{"compound": "(010) ZrBa2Li2S5 surface", "space_group": "No. 12", "system": "4.0 Å film", "method": "r2SCAN+rVV10", "E_vac − E_CBM [eV]": 2.71}
{"compound": "ZnPt4Co", "space_group": "No. 123", "method": "PBEsol", "bulk modulus K [GPa]": 249}
{"compound": "Pb3Zr5P", "space_group": "No. 193", "system": "neutral point defect V_Pb, 36-atom cell", "method": "EV93", "average DOS within approximately ±0.4 eV of the Fermi level [states/eV per atom]": 0.645}
{"compound": "MoSeTe", "space_group": "No. 186", "system": "two-dimensional structure, 2 layers", "method": "r2SCAN+D3(BJ)", "remark": "doubtful", "ionisation energy [eV]": 4.26}
{"compound": "Na2HSI", "space_group": "No. 11", "system": "point defect P_S, 1 in 8", "method": "RS-DDH", "remark": "doubtful", "calculated largest eigenvalue gap in the neighborhood of the Fermi level [eV]": 2.799}
{"compound": "GaInCu6Au8", "space_group": "No. 65", "method": "r2SCAN", "remark": "doubtful: the cells may differ in a second way, such as a distortion that only some of them made, so their differences needn't come from the stated change", "In–neighbour distance averaged over the 12 closest atoms [angstrom]": 2.873, "Ga–neighbour distance averaged over the 12 closest atoms [angstrom]": 2.810}
{"compound": "Ba3Mg2As4", "space_group": "C2/m", "system": "Sr substituting for Ba (6-fold site), 1 in 12", "method": "PBE0", "remark": "doubtful: the run may have ended in a false, metastable or unconverged electronic or spin state", "calculated largest eigenvalue gap in the neighborhood of the Fermi level [eV]": 0.446, "calculated E_gap (HOMO-LUMO) [eV]": 0.446}
{"compound": "Sn2CuSb3", "space_group": "No. 9", "system": "point defect Ga_Sn (site 2 of 2), 1 in 12", "method": "BEEF-vdW", "average DOS within approximately ±0.4 eV of the Fermi level [states/eV per atom]": 0.195}